When a neutral S vacancy in Cs2Al2P2S (C2/m) (35-atom cell, from the pure elements) is calculated with GGA-PBEsol, the ΔE_f is 3.34 eV. When monoclinic Be2Cd2Sn3PbAs8 (C2) is calculated with PET-OMAD-S (machine-learned potential), the bulk modulus B is 56 GPa. When triclinic CdZn5S2Se4 (P1) is calculated with GGA-PBEsol, the length of lattice vector a is 3.975 Å, the lattice parameter b is 6.892 Å and the lattice constant c is 10.52 Å. When Cu substituting for Ni in Ni3In (P63/mmc) (1 in 18) is calculated with GGA-PBEsol (remark: doubtful), the total spin moment per cell is 1.645 μB. When monoclinic ordered In0.75Ga0.25P0.25Sb0.75 (Cm) is calculated with GGA-PBEsol, the atomic volume is 30.5 Å³ per atom. When a (111)-cut slab of La6In2N (lanthanum indium nitride) (about 12 Å thick (on the ordered crystal's own axes)) is calculated with HSE03 (remark: doubtful: this k-mesh is coarse for a metal), the work function is 3.09 eV. We ran GGA-PBEsol on a (100) film of CaPtAl (about 7 Å thick, with Si for the outermost Al) and found that its mean nearest-neighbour (NN) spacing is 2.565 Å, its thickness d from the bottommost to the topmost atom is 6.075 Å and its nearest-neighbour distance from a substitution site to the rest of the slab is 2.344 Å. We ran HSE on a (11-20)-cut slab of intermetallic SrAl (about 9 Å thick, with Sn for the outermost Al) and found that its work function is 3.33 eV. When bismuth substituting for lead (8-fold site) in monoclinic ordered Cs1.5Rb0.5CdPb (Pm) (1 in 8) is calculated with HSE, the calculated largest gap near E_F is 0.366 eV and the calculated occupied-unoccupied gap is 0.000 eV. When the (0 1 0) face of pucherite (BiVO4) (11.9 Å film) is calculated with r²SCAN, the surface energy σ is 0.33 J m⁻². We ran HISS on the (1 0 0) face of tetragonal Mg4MnSTe4 (I-4) (14.7 Å film) and found that its largest atomic spin magnetic moment is 4.593 μB. When the (10-10) face of rhombohedral intermetallic BaPdAg2In4 (R-3m) (6.7 Å film) is calculated with optPBE-vdW (remark: doubtful: it includes the strain energy of another functional's geometry), the surface energy σ is 0.70 J m⁻². When Mg substituting for Si in BaSi2 (P4332) (1 in 16) is calculated with r²SCAN, the substitution energy is 0.54 eV. We ran r²SCAN+D3(BJ)-ATM on hafnium substituting for gold in L12-ordered Au3Cu (1 in 24) and found that its DOS within ~0.4 eV of E_F is 0.332 states/eV per atom. We ran r²SCAN+SOC on a neutral Y vacancy (14-fold site) in Y3AlN (Cmcm) (30-atom cell) and found that its DOS within ~0.4 eV of E_F is 0.653 states/eV per atom. We ran optB86b-vdW on molybdenum substituting for titanium in tetragonal intermetallic SrTiIr (P4/nmm) (1 in 8) (remark: doubtful: it includes the strain energy of another functional's geometry) and found that its substitution energy is 1.36 eV.